Formula  Symmetry  Case  Theory  Result
Pt2TaZn  Pmm2  -  r²SCAN  total EPC strength λ 0.699; electron mean free path λ (300 K) 3.819 nm
enargite-type Cu3PS4  -  (010) in-plane biaxial strain of -1.5%, no out-of-plane cell relaxation  LDA  total energy per atom referenced to zero strain 5.790 meV atom⁻¹; direction-averaged in-plane stress σip (positive for tension) -3.898 GPa
FeB-type SiTi  -  under biaxial strain of +0.5% in the (001) plane  HSE06  lowest zone-center optical phonon frequency (negative if imaginary) 177.2 cm-1
Al3AsP2  Imm2  -  r²SCAN  a 3.918 angstrom; cell parameter along the b axis 11.75 angstrom; cell parameter along the c axis 5.536 angstrom; density 2.838 g/cm^3; average nearest-neighbour interatomic distance 2.382 angstrom; shortest center-to-vertex distance in the Al coordination polyhedron 2.371 angstrom
CdMg2S4Zn  R3m  -  PBEsol  electron band mass 0.19 mₑ
AuTa2Zn  P4/mmm  -  WC  N(E) within ~0.2 eV of EF 0.575 states/eV per atom; average Fermi velocity 5.338 10⁵ m/s
ordered Sn0.3Si0.7  I-4m2  at 0.5 GPa  r²SCAN  volume per atom 23.9 Å3/atom
Br2Cl4Cs2Mn  I4/mmm  -  rSCAN  electron band mass 1.05 mₑ